Calculated properties

Formula; Symmetry; Method; Result
W3In; Pm-3n; r2SCAN meta-GGA; "calculated density 16.63 g/cm^3; E_compound − E_competing phases 393 meV/atom; cohesion energy 6.18 eV atom⁻¹; D(EF) 0.40 per eV per atom"
CuRh2Se4; Fd-3m; r2SCAN meta-GGA; "calculated density 7.11 g/cm^3; E_compound − E_competing phases -40 meV/atom; cohesion energy 4.04 eV atom⁻¹; D(EF) 0.75 per eV per atom"
Mo2HfO5; C2/c; r2SCAN+rVV10; "calculated density 8.31 g/cm^3; E_compound − E_competing phases 55 meV/atom; cohesion energy 6.72 eV atom⁻¹; D(EF) 0.05 per eV per atom"
MgHfSe3; R-3; r2SCAN+rVV10; "calculated density 6.17 g/cm^3; E_compound − E_competing phases 56 meV/atom; cohesion energy 4.78 eV atom⁻¹"
GeRuSiO6; P21; r2SCAN meta-GGA; "calculated density 5.02 g/cm^3; E_compound − E_competing phases 79 meV/atom; cohesion energy 5.48 eV atom⁻¹; D(EF) 0.13 per eV per atom"
FeBi2O6; P-3; r2SCAN+U; "calculated density 8.02 g/cm^3; E_compound − E_competing phases 71 meV/atom"
Nb4Ta19CrS16; Pm; r2SCAN+rVV10; "calculated density 10.09 g/cm^3; E_compound − E_competing phases 43 meV/atom; cohesion energy 6.82 eV atom⁻¹; D(EF) 0.20 per eV per atom"
La2ScN3; Pmmn; r2SCAN meta-GGA; "calculated density 6.20 g/cm^3; E_compound − E_competing phases 71 meV/atom; cohesion energy 6.05 eV atom⁻¹"
Zr2YTe3; P-6m2; r2SCAN+rVV10; "calculated density 7.06 g/cm^3; E_compound − E_competing phases 52 meV/atom; cohesion energy 5.18 eV atom⁻¹; D(EF) 0.19 per eV per atom"
GaBiO3; Pmc2_1; r2SCAN meta-GGA; "calculated density 8.37 g/cm^3; E_compound − E_competing phases 33 meV/atom; cohesion energy 4.40 eV atom⁻¹"
Mn2As2Se5; P-1; r2SCAN+rVV10; "calculated density 5.39 g/cm^3; cohesion energy 3.40 eV atom⁻¹"
GaTi7; Fm-3m; r2SCAN meta-GGA; "calculated density 4.97 g/cm^3; E_compound − E_competing phases 93 meV/atom; cohesion energy 4.53 eV atom⁻¹; D(EF) 1.11 per eV per atom"
Zn5O4; I-4; r2SCAN+rVV10; "calculated density 6.22 g/cm^3; E_compound − E_competing phases 64 meV/atom; cohesion energy 3.62 eV atom⁻¹"
BaAuGaSe3; P4/nmm; r2SCAN meta-GGA; "calculated density 6.32 g/cm^3; E_compound − E_competing phases 196 meV/atom; cohesion energy 3.62 eV atom⁻¹; D(EF) 0.20 per eV per atom"
Co9V2Ti; P-3m1; r2SCAN meta-GGA; "calculated density 8.49 g/cm^3; E_compound − E_competing phases 41 meV/atom; cohesion energy 4.79 eV atom⁻¹; D(EF) 0.78 per eV per atom"
Fe3Ni; P63/mmc; DFT (PBEsol); "calculated density 9.15 g/cm^3; E_compound − E_competing phases 94 meV/atom; D(EF) 1.30 per eV per atom"